Computed values

With r2SCAN+rVV10, we obtain for the reaction ZrCp(NMe2)3 → Zr(C5H5)(NMe2)2* + NMe2* (dissociative adsorption) on bare TiN(100) facet (surface supercell of 1.16 nm²) (remark: a structure isn't fully relaxed; crowded by its periodic images; its electronic state is in doubt) a TS bond length of the Zr–N bond that is cleaved of 3.66 angstrom and a lower bound on the magnitude of the imaginary frequency at the transition state of 173 cm⁻¹.